According to optB88-vdW on rev-vdW-DF2 geometries, an ordered monolayer of the carboxylic acid C11H5F17O2 (R-COOH → RCOO* + ½ H2, R = 1H,1H,2H,2H-perfluorodecyl) on pristine (111) facet of Ni (2.4 molecules per nm², 1 per cell) (remark: not checked against measurements; noisy by about 0.05 eV) has a work function of the bare surface of 5.38 eV.

At the optB88-vdW on rev-vdW-DF2 geometries level, an ordered monolayer of the alkyne C14H26 (R-C≡CH → RCC* + ½ H2, R = dodecyl) on pristine (111) facet of Pt (3.75 molecules per nm², 1 per cell) (remark: not checked against measurements; noisy by about 0.05 eV) shows a work function of the bare surface of 6.00 eV.

According to rev-vdW-DF2, an ordered monolayer of the amine C8H19N (R-NH2 → RNH2*, R = octyl) on pristine (110) facet of Cu (3.72 molecules per nm², 1 per cell) (remark: not checked against measurements) has a work function of the bare surface of 4.73 eV.

According to optB88-vdW on rev-vdW-DF2 geometries, an ordered monolayer of the carboxylic acid C3H6O2 (R-COOH → RCOO* + ½ H2, R = ethyl) on pristine (111) facet of Rh (4.6 molecules per nm², 2 per cell) (remark: not checked against measurements; noisy by about 0.05 eV) has a work function of the bare surface of 5.47 eV.

According to optB88-vdW on rev-vdW-DF2 geometries, an ordered monolayer of the carboxylic acid C12H24O2 (R-COOH → RCOO* + ½ H2, R = undecyl) on pristine (111) facet of Au (4.58 molecules per nm², 1 per cell) (remark: not checked against measurements; noisy by about 0.05 eV; without the herringbone reconstruction) has a work function of the bare surface of 5.46 eV.

According to optB88-vdW on rev-vdW-DF2 geometries, an ordered monolayer of the phosphonic acid C18H39O3P (R-PO(OH)2 → RPO3H* + ½ H2, R = octadecyl) on pristine (0001) facet of Ru (3.17 molecules per nm², 1 per cell) (remark: not checked against measurements; noisy by about 0.05 eV) has a work function of the bare surface of 5.32 eV.

According to optB88-vdW on rev-vdW-DF2 geometries, an ordered monolayer of the phosphonic acid C18H39O3P (R-PO(OH)2 → RPO3H* + ½ H2, R = octadecyl) on pristine (111) facet of Pd (3.81 molecules per nm², 1 per cell) (remark: not checked against measurements; r2SCAN+rVV10's magnetism here may be an artefact; noisy by about 0.05 eV) has a work function of the bare surface of 5.58 eV.

At the optB88-vdW on rev-vdW-DF2 geometries level, an ordered monolayer of the alkyne C14H26 (R-C≡CH → RCC* + ½ H2, R = dodecyl) on bare RuAl(110) (3.99 molecules per nm², 1 per cell) (remark: not checked against measurements; r2SCAN+rVV10's magnetism here may be an artefact; noisy by about 0.05 eV) shows a work function of the bare surface of 4.92 eV.

According to BEEF-vdW on rev-vdW-DF2 geometries, an ordered monolayer of the amine C12H27N (R-NH2 → RNH2*, R = dodecyl) on pristine (111) facet of Ag (5.56 molecules per nm², 2 per cell) (remark: not checked against measurements) has a work function of the bare surface of 4.65 eV.

According to BEEF-vdW on rev-vdW-DF2 geometries, an ordered monolayer of the phosphonic acid C7H9O3P (R-PO(OH)2 → RPO3H* + ½ H2, R = benzyl) on pristine (111) facet of Al (4.15 molecules per nm², 2 per cell) (remark: not checked against measurements) has a work function of the bare surface of 4.27 eV.

At the optB88-vdW on rev-vdW-DF2 geometries level, an ordered monolayer of the carboxylic acid C13H26O2 (R-COOH → RCOO* + H*, R = dodecyl, H* on a surface anion) on clean RuO2(110) surface (2.55 molecules per nm², 1 per cell) (remark: not checked against measurements; r2SCAN+rVV10's magnetism here may be an artefact; noisy by about 0.05 eV) shows a work function of the bare surface of 5.75 eV.

According to optB88-vdW on rev-vdW-DF2 geometries, an ordered monolayer of the carboxylic acid C12H22O2 (R-COOH → RCOO* + ½ H2, R = undec-10-enyl) on pristine (110) facet of Ta (4.35 molecules per nm², 1 per cell) (remark: not checked against measurements; noisy by about 0.05 eV) has a work function of the bare surface of 4.99 eV.

At the BEEF-vdW on rev-vdW-DF2 geometries level, an ordered monolayer of the alcohol C18H38O (R-OH → RO* + ½ H2, R = octadecyl) on pristine (111) facet of Ir (4.49 molecules per nm², 2 per cell) (remark: not checked against measurements) shows a work function of the bare surface of 5.72 eV.

At the optB88-vdW on rev-vdW-DF2 geometries level, an ordered monolayer of the carboxylic acid C13H26O2 (R-COOH → RCOO* + ½ H2, R = dodecyl) on bare CoSi2(111), ending in a Si-Co-Si trilayer (3.28 molecules per nm², 2 per cell) (remark: not checked against measurements; noisy by about 0.05 eV) shows a work function of the bare surface of 5.32 eV.

According to rev-vdW-DF2, an ordered monolayer of the amine C12H27N (R-NH2 → RNH2*, R = dodecyl) on bare tetragonal W2N(001), of the β-Mo2N type (3.64 molecules per nm², 2 per cell) (remark: not checked against measurements) has a work function of the bare surface of 4.23 eV.

According to optB88-vdW on rev-vdW-DF2 geometries, an ordered monolayer of the carboxylic acid C9H18O2 (R-COOH → RCOO* + ½ H2, R = octyl) on bare θ-TaN(0001), ending in Ta (4.48 molecules per nm², 1 per cell) (remark: not checked against measurements; noisy by about 0.05 eV) has a work function of the bare surface of 5.27 eV.

At the optB88-vdW on rev-vdW-DF2 geometries level, an ordered monolayer of the phosphonic acid C6H6F9O3P (R-PO(OH)2 → RPO3H* + ½ H2, R = 1H,1H,2H,2H-perfluorohexyl) on pristine (0001) facet of Co (2.72 molecules per nm², 1 per cell) (remark: not checked against measurements; noisy by about 0.05 eV) shows a work function of the bare surface of 5.23 eV.

At the BEEF-vdW on rev-vdW-DF2 geometries level, an ordered monolayer of the amine C4H11N (R-NH2 → RNH2*, R = butyl) on pristine (0001) facet of Ti (5.39 molecules per nm², 2 per cell) (remark: not checked against measurements; r2SCAN+rVV10's magnetism here may be an artefact) shows a work function of the bare surface of 4.53 eV.

At the optB88-vdW on rev-vdW-DF2 geometries level, an ordered monolayer of the phosphonic acid C6H2F5O3P (R-PO(OH)2 → RPO3H* + ½ H2, R = pentafluorophenyl) on pristine (110) facet of W (3.54 molecules per nm², 2 per cell) (remark: not checked against measurements; noisy by about 0.05 eV) shows a work function of the bare surface of 5.06 eV.

At the optB88-vdW on rev-vdW-DF2 geometries level, an ordered monolayer of the thiol C11H24OS (R-SH → RS* + ½ H2, R = 11-hydroxyundecyl) on bare NiAl(110) (3.46 molecules per nm², 2 per cell) (remark: not checked against measurements; noisy by about 0.05 eV) shows a work function of the bare surface of 4.88 eV.